Simulation summary

an extra Sn atom in organosilicate glass (SiCOH) with two methyl groups to three Si, charge +2, mean over cells' lowest sites
functional: DFT-r2SCAN
remark: the glass is a bond-switching model
atoms-in-molecules (AIM) charge on Sn: 1.54 e
net spin magnetization: 0 Bohr magnetons

atomic N adsorbed on Si(111), with one H on each top Si atom, coverage 0.87 per nm²
functional: r²SCAN+rVV10
remark: at best metastable, as a reacted form is lower in r2SCAN+rVV10; a bond of the surface opens; some Bader basins are ill defined
Q_Bader(adsorbate), net: -2.40 e

clean (0001) facet of Ru, reaction C6H6 → C6H5* + H* (by C-H scission), 1.01 nm² supercell, gas pressure 10 Pa
functional: transition-state theory on optB88-vdW//r²SCAN+rVV10
remark: r2SCAN+rVV10 missed its lab check on sticking probabilities; assumes that the H is carried off
log10 of the net rate per site in s⁻¹ at 150 °C, ignoring competing reactions: 3.6
log10 of the net rate per site in s⁻¹ at 250 °C, ignoring competing reactions: 4.4
log10 of the net rate per site in s⁻¹ at 350 °C, ignoring competing reactions: 4.4
log10 of the net rate per site in s⁻¹ at 450 °C, ignoring competing reactions: 4.3

4H-SiC (space group P63mc), B on C's site next to interstitial O, 4H polytype, charge -1, Cs symmetry
functional: RPBE at r²SCAN's lattice
O-B bond distance at the defect site: 1.438 angstrom

fluorinated m-HfO2(-111) with 18.3 F/nm², ligand transfer F* + AlCl(CH3)2 → CH3* + AlFCl(CH3), which hands CH3 to a top Hf atom (originally bonded to 5 F and 3 O; already with 2 CH3 in place of as many F), periodic surface cell, 1.31 nm² in area
functional: transition-state theory on HSE06-D3(BJ)//r²SCAN+rVV10
remark: r2SCAN+rVV10 missed its lab check on barriers; a higher saddle may lie on the way; a surface atom is also pulled from its site; the barrier may be largely the molecule's release from another site; the products lie above the transition state; the starting surface has a lower form; the surface is metastable, as it has a lower form
log10 of the rate of passing over the activation barrier in s⁻¹ per available site, gas reactant at 1 Torr, 350 °C: -0.5
log10 of the rate constant (s⁻¹) from the adsorbed state at 150 °C: -4.2
log10 of the rate constant (s⁻¹) from the adsorbed state at 250 °C: -1.1
log10 of the rate constant (s⁻¹) from the adsorbed state at 350 °C: 1.0

gaseous In(O)Me, name: methyloxoindium
functional: B2GP-PLYP-D3(BJ)//ωB97X-D3(BJ)
remark: not checked against measurements; spin-contaminated
VDE (anion): 1.99 eV

the gas-phase insertion TaI5 + SiF2 → Ta(SiF2I)I4
functional: ωB97X-D3(BJ)
remark: the bond is only partly broken in the product
reaction entropy change ΔS at 298 K and a pressure of 1 bar: -174.4 J/(mol K)
ΣZPE(products) − ΣZPE(reactants): 7.5 kJ mol⁻¹

clean TiN(100) surface, reaction Ru(EtCp)2 → C14H17Ru* + H* (by C-H scission, on the surface's metal atoms; Ru(EtCp)2 = bis(ethylcyclopentadienyl)ruthenium) at a full inhibitor layer of 1,3-dimethylimidazol-2-ylidene (bound by IMe → C5H7N2* + ½ H2; 3.4 per nm²), less one molecule per cell,, 1.78 nm² supercell, gas pressure 10 Pa
functional: transition-state theory on optB88-vdW//r²SCAN+rVV10
remark: not checked against measurements; a higher saddle may lie on the way; an unconfirmed saddle; other bonds change too; with estimated vibrations
log10(k_rev/s⁻¹) at 250 °C: 5.4

pair of neutral Ar and Br atoms in vacuum, lowest state found, impact parameter b = 0, vs. E_cm
functional: scalar-relativistic CCSD(T)
remark: not checked against measurements
closest-approach distance at 1000 eV: 0.532 angstrom

gaseous Zn2Cl4 in the saturated vapor over solid ZnCl2, framework structure, space group P21/c, 12 formula units per primitive cell
functional: PBE0-D4//rev-vdW-DF2
remark: the same calculation in rev-vdW-DF2 missed its lab check on differences between like compounds; melting and decomposition are ignored
molar fraction at a saturation vapour pressure of 1 Torr: 0.0083

second transition state in the aqueous cleavage of the Si-O bond of Si(CH3)(OH)2-OH (a cluster model of a low-k organosilicate) by HF, 3 further explicit waters, etchant at 1 mol/L, associative path; at this point: 2 H transfers
functional: B3LYP-D4/C-PCM
Si–O(leaving group) distance: 1.702 angstrom
magnitude of the unstable-mode frequency: 666 1/cm

amorphous SiO2 with 4.1 OH per nm², reaction SiMe(NMe2)3 → SiC7H21N3(H)* (in which the surface's O-H bond parts, with what it took from the surface in brackets; SiMe(NMe2)3 = tris(dimethylamino)(methyl)silane), 1.45 nm² cell, gas at 10 Pa
functional: transition-state theory on rev-vdW-DF2//r²SCAN+rVV10
remark: this method missed its lab check on sticking probabilities; one patch of a glass that a learned potential made; the reference surface relaxed to a lower form; the slab has a lower form
log10(k_rev/s⁻¹) at 250 °C: 9.6